PBEsol on HSE06 geometries predicts that the V_Ge defect in zinc-blende Si0.5Ge0.5 (an ordered alloy, charge -3, spin 1/2, about C2v symmetry, nucleus: Ge with 4 Si at 2.40 to 2.47 Å, 2.47 Å from the atom with the most spin, mean of 4 alike) (remark: a lower, rearranged state exists; the state is in doubt) has a ∫(ρ↑ − ρ↓) dV over the atom's Voronoi cell of 0.013 electrons.
PBEsol on HSE06 geometries gives the (C_i–B_Si) defect complex in 4H-SiC (4H polytype, charge 0, spin 1/2, on the hexagonal site of Si, about Cs symmetry, nucleus: Si with 4 C at 1.87 to 1.94 Å, 2.94 Å from the atom with the most spin, mean of 2 alike) a ∫(ρ↑ − ρ↓) dV over the atom's Voronoi cell of 0.033 electrons.
r2SCAN on HSE06 geometries predicts that the (H_i–F_i) defect complex in alpha-quartz SiO2 (charge +1, spin 1/2, about C1 symmetry, nucleus: Si with 4 O at 1.60 to 1.63 Å, 3.06 Å from the atom with the most spin) (remark: HSE06, which gave the structure, may spread the hole too far) has a ∫(ρ↑ − ρ↓) dV over the atom's Voronoi cell of 0.000 electrons.
HSE06 gives the V_Hf defect in polar orthorhombic HfO2 in Pca2_1 (charge -3, spin 1/2, about C1 symmetry, nucleus: Hf with 7 O at 2.02 to 2.24 Å, 2.11 Å from the atom with the most spin) (remark: this charge is never the stable one; the electron may be partly the host's own) a ∫(ρ↑ − ρ↓) dV over the atom's Voronoi cell of -0.011 electrons, a Ns↑ − Ns↓ in the atom's PAW sphere of -0.001 electrons and a Nd↑ − Nd↓ in the atom's PAW sphere of -0.012 electrons.